First-principles data

Q: What does HSE give for a substitutional zinc impurity at the indium site in Ni2AuIn2 (P4/mbm) (substituted fraction x = 1/12)?
A: The density of states within about 0.4 eV of the Fermi level is 0.357 states/eV per atom.

Q: What does r2SCAN+D4 give for the LuBiO4 (010) surface (C2/c) (10.9 Å thick film)?
A: The electron affinity is 6.15 eV.

Task: estimate the r²SCAN result for La4Co2Si3Ge (Cm).
Answer: calculated band gap 0.00 eV

Task: estimate the r2SCAN-L result for TaWMo6 (P4/mmm).
Answer: density of states within about 0.4 eV of the Fermi level 0.507 states/eV per atom

Q: What does GGA-PBEsol give for RhCu (I41/amd)?
A: The elastic Debye temperature is 391.3 K.

Task: estimate the r²SCAN result for the Sc4ZrRu5 (110) surface (P4/mmm) (9.0 Å thick film).
Answer: density of states within about 0.2 eV of the Fermi level 0.882 states/eV per atom

Q: What does vdW-DF2 give for neutral palladium on the yttrium site in Y3PtPd2Sn3 (P31m) (27 atoms per supercell, pure elements as reference) (remark: doubtful: it includes the strain energy of another functional's geometry)?
A: The formation energy is 1.66 eV.

Q: What does PET-OMAD-S (machine-learned potential) give for MgPd8 (I4/mmm)?
A: The volume is 14.7 Å³/atom.

Q: What does HSE12s+SOC give for Pt4MgGa5 (Cm) (remark: doubtful: it includes the strain energy of another functional's geometry)?
A: The energy of mixing from Pt2Mg3 and Pt2Ga3 in the P-3m1 structure is -37.35 meV/atom.

Q: What does G0W0+BSE give for a two-dimensional structure of ZrSn2S6 (P-31m) (1-layer-thick film)?
A: The binding energy of the lowest direct exciton is 0.737 eV and the energy of the lowest bright exciton is 1.780 eV.

Task: estimate the BEEF-vdW result for CuGeSiP3 (Cm).
Answer: density of states within about 0.2 eV of the Fermi level 0.055 states/eV per atom

Task: estimate the r²SCAN result for the Hf2TaGe2 (100) surface (P4/mbm) (10.3 Å thick film).
Answer: mean distance to the nearest neighbour 2.660 Å, distance between the film's outermost nuclei 9.002 Å and shortest distance between two atoms 2.571 Å

Q: What does GGA-PBEsol give for Ti3Rh4Au (R-3m) (remark: without LO-TO splitting)?
A: The highest zone-center phonon is 293 cm-1.

Task: estimate the rMS-RPBEl result for the (001) surface of Mg4VO5 (I4/m) (8.5 Å film) (remark: not the ground state; doubtful: it includes the strain energy of another functional's geometry).
Answer: surface energy 0.81 J/m2

Q: What does r²SCAN give for Y2Co2Ga (Cmmm) (remark: doubtful)?
A: The shear modulus (Hill average) is 38.35 GPa, the Young's modulus (Hill average) is 99.10 GPa, the Poisson's ratio (Hill average) is 0.292, the longitudinal speed of sound in a polycrystal is 4.574 km/s, the transverse speed of sound in a polycrystal is 2.479 km/s and the elastic Debye temperature is 306.2 K.

Q: What does r²SCAN give for a substitutional iron impurity at the rhodium site (7-fold site) in Nb4Rh5As5 (C2) (substituted fraction x = 1/10)?
A: The net spin moment of the cell is 1 μB and the largest spin moment on one atom is 1.390 μB.